Crystal & Symmetry & System & Functional & Remark & Result & observed \\
\hline
C11b Cr2Al & I4/mmm & at 2 GPa & DFT-HSE06 & - & computed band gap 0.00 eV & - \\
Bi$_{4}$O$_{3}$Te$_{3}$ & R3m, no. 160 & - & r2SCAN+D4 & - & hole mass (harmonic mean over directions) 0.253 m_e & - \\
rhodium germanide & P6$_{3}$mc, no. 186 & - & DFT-PBEsol & - & density of states within about 0.2 eV of the Fermi level 0.488 states/eV per atom; mean Fermi velocity 6.482 10⁵ m/s; energy relative to the Pnma structure 661.2 meV/atom & - \\
K5HBr4 & R-3m & - & DFT-HSE06 & - & volume 34.4 Å³ per atom & - \\
Rb$_{2}$NaSmCl$_{6}$ & Fm-3m, no. 225 & - & DFT-r2SCAN & - & density of states within about 0.2 eV of the Fermi level 0.832 states/eV per atom; spin polarisation near the Fermi level 100 %; largest spin moment on one atom 4.975 μB & - \\
Na$_{2}$H$_{4}$InO$_{4}$Cl & P4/nmm, no. 129 & - & MACE-MPA-0+D3(BJ) (machine-learned potential) & - & volume 13.5 Å³ per atom & - \\
CaPdAgSn$_{2}$ & C2, no. 5 & - & SevenNet-l3i5 (machine-learned potential) & - & formation energy -0.49 eV per atom & - \\
iridium monosilicide & P2$_{1}$/c, no. 14 & -1.2% isotropic strain within the (001) plane & DFT-r2SCAN & - & lattice constant a 4.549 Å; lattice constant b 4.482 Å; lattice constant c 5.811 Å; density 13.39 g/cm³; mean distance to the nearest neighbour 2.392 Å; shortest distance from Ir to its first shell of neighbours 2.392 Å & unstrained IrSi (Pnma): density = 13.1 g/cm³ \\
Sn3Ge2 & Imm2 & - & DFT-r2SCAN & - & density of states within about 0.2 eV of the Fermi level 0.057 states/eV per atom & - \\
3R β-CuCNS & - & - & DFT-PBEsol & - & formation energy 0.17 eV per atom & - \\
AlMoN$_{2}$ & P-3m1, no. 164 & - & DFT-r2SCAN & doubtful & formation energy -0.88 eV per atom & - \\
Pd$_{8}$Ni$_{3}$Pt & P1, no. 1 & ε_[100] = -0.8%, uniaxial & EAM (force field) & - & energy relative to the unstrained cell 0.369 meV/atom; uniaxial stress, positive in tension -1.039 GPa & - \\
Sr$_{2}$Au$_{6}$Pb & Fm-3m, no. 225 & - & MS1 & - & formation energy -0.47 eV per atom & - \\
Au$_{2}$AgIn$_{2}$Sn & R3m, no. 160 & - & mTASK & - & computed band gap 0.00 eV & - \\
Au$_{2}$ZnSiS$_{2}$Te$_{2}$ & C2, no. 5 & - & DFT-PBEsol & doubtful & hole mass (harmonic mean over directions) 0.910 m_e & - \\
Sn$_{2}$STe & R-3m, no. 166 & - & DFT (LDA) & - & energy relative to the Amm2 structure -52.05 meV/atom & - \\
NbWMoSe$_{6}$ & Cm, no. 8 & -3% isotropic strain within the (010) plane & r2SCAN+D3(BJ) & - & volume 19.8 Å³ per atom & - \\
ScPdGa & P-6m2, no. 187 & - & SevenNet-l3i5 (machine-learned potential) & - & formation energy -0.84 eV per atom & - \\
Ru$_{2}$CoAl$_{4}$ & R-3m, no. 166 & - & MACE-MPA-0 (machine-learned potential) & - & lowest optical phonon at the zone centre (negative if imaginary) 99.02 cm⁻¹ & - \\
α-quartz silica & - & - & HLE17 & - & onset of strong absorption (10 per μm) 8.914 eV; reflectance at 589 nm 3.642 %; refractive index at 589 nm 1.472; extinction coefficient at 589 nm 0.000; refractive index at 193 nm 1.574; extinction coefficient at 193 nm 0.000 & refractive index = 1.544 (quartz, optical frequencies) \\
In$_{4}$Ga$_{2}$N$_{3}$As$_{3}$ & P3m1, no. 156 & - & PET-OMat-S (machine-learned potential) & - & bulk modulus 70 GPa & - \\
C$_{16}$H$_{22}$Br$_{6}$F$_{2}$N$_{2}$Si & P-1, no. 2 & - & HSE06+D3 & doubtful & hole mass (harmonic mean over directions) 5.448 m_e & - \\
MgZn$_{2}$Se$_{2}$Te & P3m1, no. 156 & - & TASK & - & electron effective mass 0.19 electron masses & - \\
SrCaPd$_{2}$Al$_{6}$ & Amm2, no. 38 & - & DFT-PBEsol & - & computed band gap 0.00 eV & - \\